Calculated properties

BaMg₂P₂ (P-3m1, trigonal), ε_biax = +1.5% in the (0001) plane by DFT-r2SCAN -> hole conductivity effective mass (directional harmonic mean) 0.402 m_e
hexagonal ZnSe, ε_biax = +3% in the (0001) plane, all other strains zero by WC -> hole conductivity effective mass (directional harmonic mean) 0.175 m_e [expt.: unstrained ZnSe (phase not stated): hole mass = 0.6 m_e (300 K, zincblende and wurtzite not distinguished)]
cubic K₂SnBr₆ (Fm-3m, cubic), keeping the K₂SeBr₆ lattice by DFT-r2SCAN (remark: doubtful) -> hole conductivity effective mass (directional harmonic mean) 1.046 m_e
Sc2InGaO6 (P-3m1) by DFT-PBE -> hole conductivity effective mass (directional harmonic mean) 0.689 m_e